With r²SCAN, we obtain for LuRh3B [Pm-3m] an electron-phonon interaction constant lambda of 0.274 and an electronic MFP λ_e (T = 300 K) of 6.377 nm.
With r²SCAN, we obtain for bcc Ta an electron-phonon interaction constant lambda of 1.016 and an electronic MFP λ_e (T = 300 K) of 3.373 nm. When it is measured, the electron–phonon coupling constant is 0.65.
With PBEsol, we obtain for Pt (under an applied pressure of 1.5 GPa) an electron-phonon interaction constant lambda of 0.537 and an electronic MFP λ_e (T = 300 K) of 5.956 nm. In the lab, Pt (Fm-3m) at ambient pressure shows an electron–phonon coupling constant of 0.6 (empirical, from tunnelling, Tc and specific heat).
With r²SCAN, we obtain for CsCl-type HfRu an electron-phonon interaction constant lambda of 0.103 and an electronic MFP λ_e (T = 300 K) of 52.16 nm.
With PBEsol, we obtain for rock-salt YS (remark: doubtful) an electron-phonon interaction constant lambda of 0.603.
With PBEsol, we obtain for fluorite-type PtGa2 [Fm-3m] (+1% biaxial strain in the (110) plane) an electron-phonon interaction constant lambda of 0.663 and an electronic MFP λ_e (T = 300 K) of 7.666 nm.
With PBEsol, we obtain for purple plague (AuAl2) [Fm-3m] (under an applied pressure of 10 GPa) an electron-phonon interaction constant lambda of 0.306 and an electronic MFP λ_e (T = 300 K) of 20.34 nm.
Calculations on YMg [Pm-3m] (on the lattice of YZn) with r²SCAN yield an electron-phonon interaction constant lambda of 0.542 and an electronic MFP λ_e (T = 300 K) of 2.711 nm.
With r²SCAN, we obtain for bcc V (under an applied pressure of 4 GPa) (remark: doubtful) an electron-phonon interaction constant lambda of 2.149 and an electronic MFP λ_e (T = 300 K) of 1.306 nm. Experiment gives V (Im-3m) at ambient pressure an electron–phonon coupling constant of 0.6 (empirical, from tunnelling or Tc measurements).
With r²SCAN, we obtain for Al an electron-phonon interaction constant lambda of 0.373 and an electronic MFP λ_e (T = 300 K) of 27.24 nm. Measurements on it find an electron–phonon coupling constant of 0.39 (crystalline state).
With PBEsol, we obtain for rock-salt HfC (+0.5% biaxial strain parallel to (110)) an electron-phonon interaction constant lambda of 0.180 and an electronic MFP λ_e (T = 300 K) of 23.43 nm.
Calculations on RuO2 [P4_2/mnm] (+2.25% strain along the [110] axis, no transverse cell relaxation) with PBEsol yield an electron-phonon interaction constant lambda of 1.406 and an electronic MFP λ_e (T = 300 K) of 4.070 nm.
With PBEsol, we obtain for L12 InPt3 [Pm-3m] an electron-phonon interaction constant lambda of 0.395 and an electronic MFP λ_e (T = 300 K) of 5.747 nm.
With PBEsol, we obtain for IrSn2 [Fm-3m] an electron-phonon interaction constant lambda of 0.494 and an electronic MFP λ_e (T = 300 K) of 8.125 nm.
Calculations on B2 WMo with r²SCAN yield an electron-phonon interaction constant lambda of 0.345 and an electronic MFP λ_e (T = 300 K) of 14.57 nm.
Calculations on hexagonal close-packed Zn (+1.2% strain applied along the [11-20] axis) with PBEsol yield an electron-phonon interaction constant lambda of 0.397 and an electronic MFP λ_e (T = 300 K) of 17.32 nm. Measurements on unstrained Zn (P63/mmc) find an electron–phonon coupling constant of 0.38 (by McMillan's formula, from Tc and Debye temperature, mu* = 0.1).
With r²SCAN, we obtain for Zr [Fm-3m] an electron-phonon interaction constant lambda of 1.318 and an electronic MFP λ_e (T = 300 K) of 1.927 nm. In experiments on Zr (P63/mmc), the electron–phonon coupling constant is 0.41 (empirical value).
With r²SCAN, we obtain for B2 PdCu [Pm-3m] an electron-phonon interaction constant lambda of 0.097 and an electronic MFP λ_e (T = 300 K) of 34.82 nm.
Calculations on LaPt2 [Fd-3m] (with the lattice vectors of YPt2) with r²SCAN yield an electron-phonon interaction constant lambda of 0.196 and an electronic MFP λ_e (T = 300 K) of 10.32 nm.
With r²SCAN, we obtain for Cu an electron-phonon interaction constant lambda of 0.125 and an electronic MFP λ_e (T = 300 K) of 39.81 nm. When Cu (Fm-3m) is measured, the electron–phonon coupling constant is 0.13 (average over Fermi surface).
With r²SCAN, we obtain for NbTaMo2 [Fm-3m] (with the lattice vectors of NbWMo2) an electron-phonon interaction constant lambda of 0.266 and an electronic MFP λ_e (T = 300 K) of 16.93 nm.
Calculations on rock-salt HfN [Fm-3m] (under an applied pressure of 3 GPa) with PBEsol yield an electron-phonon interaction constant lambda of 0.706 and an electronic MFP λ_e (T = 300 K) of 6.276 nm.
With PBEsol, we obtain for L12 YIn3 an electron-phonon interaction constant lambda of 0.475 and an electronic MFP λ_e (T = 300 K) of 9.582 nm.
With PBEsol, we obtain for D022 NbPd3 [I4/mmm] (+1.2% shear, axes [001] and [110]) an electron-phonon interaction constant lambda of 0.233 and an electronic MFP λ_e (T = 300 K) of 12.09 nm.